According to ωB97X-D3(BJ), the In(CH3)3···F pre-reaction complex for gas-phase abstraction leading to In(CH2)(CH3)2 + HF (total electron spin 1/2) has a molar entropy at 298 K and 1 bar referenced to the isolated reactants of -105.2 J/(mol K), a d(In–F) of the additional bond between the reactants of 2.00 Å, a Mayer bond order of the additional In–F bond between the two reactants of 0.75, an overall charge on the first reactant's atoms by Hirshfeld (stockholder) partitioning of 0.42 e and a spin density summed over the first reactant's atoms of 0.99.

According to HSE06 on r2SCAN geometries, an O atom (bonded to 2 In and 1 Ga; 3.01 Å from the defect) at an O vacancy (charge 0; the missing O was bonded to 1 In and 2 Ga; nearest metals Ga at 1.5 Å, Ga at 1.7 Å, In at 2.7 Å, Ga at 3.3 Å and Zn at 3.6 Å) in a-InGaZnO (In:Ga:Zn = 3:2:1) (remark: such values missed their lab check; a learned potential made the glass) has a ¹⁷O NMR quadrupolar coupling parameter C_Q of 4.70 MHz.

At the DD-r2SCAN level, a pair made of O at an interstitial site and substitutional Au (O(i)–Au(Si)) in Si (net spin moment: 1 μB for charge 0, 0 μB for charge -1) (remark: such values missed their lab check) shows a vertical PL energy, conduction band electron captured by the defect at q = 0 of 0.31 eV, a vertical excitation energy from the defect level to the CBM, initial charge state -1 of 0.56 eV, a photon energy of vertical emission on hole capture at charge -1, if radiative of 0.59 eV and a vertical absorption energy for exciting a valence band electron to the defect at charge 0 of 0.83 eV.

At the HISS level, H interstitial in 3:1:2 (In:W:Zn) amorphous In-W-Zn oxide (155-atom supercell, sample 6, EF at the CBM, referenced to ½H2) (remark: a learned potential made the glass; not checked against measurements; includes a lasting rearrangement of the glass) shows an E_form at the most stable site (OH beside 2 trapped e⁻, q = -1) of -1.58 eV.

At the PBEsol + Kubo-Greenwood level, amorphous solid Mo36Si54O10 (melt-quenched, frozen ions) (remark: the same calculation in r2SCAN missed its lab check on glasses; the true value may be far higher, owing to localization; glasses richer in Si come out far too low; its elements have begun to separate, so it may depend on the cell's size; a learned potential made the glass) shows a residual resistivity ρ0 of 318 μΩ·cm.

According to LAK on r2SCAN geometries, I-doped In2O3 (Ia-3, 4.17% of O sites substituted, 1.9×10²¹ cm⁻³) (periodically doped with neutral impurities, r2SCAN cell parameters from before doping, excluding SOC) (remark: not checked against measurements) has an EF − EC of 1.619 eV.

At the r2SCAN+rVV10 level, the ligand transfer F* + Si(CH3)3(OCH3) → OCH3* + SiF(CH3)3, which hands OCH3 to a top Al atom (originally bonded to 3 O and 3 F) on fluorinated α-Al2O3(0001) with 15.3 F/nm² (lateral cell area of 1.37 nm²) shows an O-Al separation at the saddle point (bond formed in the reaction) of 1.72 Å, a Si-F separation at the saddle point (bond formed in the reaction) of 2.03 Å, a Si-O separation at the saddle point (bond broken in the reaction) of 2.14 Å, a F–Al distance at the saddle point, shorter of two bonds broken by the reaction of 1.72 Å, a r‡(F-Al), longer of two cleaved bonds of 3.11 Å and a lower bound on the magnitude of the transition-state imaginary frequency of 172 cm⁻¹.

At the r2SCAN+rVV10 level, the reaction N-SiH(NH2)(NMe2)* + NH3 → N-SiH(NH2)2* + HNMe2 (co-reactant's ligand exchange; following N-H* + SiH(NMe2)3 → N-SiH(NMe2)2* + HNMe2 and then N-SiH(NMe2)2* + NH3 → N-SiH(NH2)(NMe2)* + HNMe2; the grafted Si is bonded to one NH of the surface) on β-Si3N4(0001) terminated with 6.0 NH2 and 6.0 NH groups per nm² (periodic cell with a 1.50 nm² cross section) shows a ΔZPE‡ relative to the adsorbed pre-reaction complex of -0.06 eV, a zero-point energy correction to the transition-state energy relative to the separated reactants of 0.01 eV, a ZPE correction to E_ads (before reaction) of 0.06 eV and a ZPE(separated products) − ZPE(separated reactants) of 0.04 eV.